TaBSn2 [P3m1] by rSCAN -> volume per atom 20.9 Å3/atom